{"formula": "MoWTa", "sg": "Fmm2", "case": "(110) slab, 6.6 Å thin film", "xc": "PBE", "electronic density of states near the Fermi level (within about 0.2 eV) [states/eV per atom]": 1.128}
{"formula": "PbSiGe2", "sg": "R3m", "xc": "LDA", "remark": "doubtful: it includes the strain energy of another functional's geometry", "E_f [eV atom⁻¹]": 0.26}